1. cubic Sr<sub>3</sub>MgO [Pm-3m, #221], F incorporated on the O sublattice, substituted fraction x = 1/8: DFT (PBEsol) ΔE<sub>sub</sub> -0.1 eV
2. Rb5Cl4I [I4/mmm], (110) surface, 10.1 Å film: vdW-DF-cx ionization energy 5.6 eV